First-principles data

We ran r²SCAN on K2NaSiH3S2 in I4cm and found that its self-trapping energy of the hole polaron is 0.90 eV and its self-trapped hole level depth is 2.03 eV.

We ran r²SCAN on C11b Al2Fe(001) and found that its WF is 3.3 eV.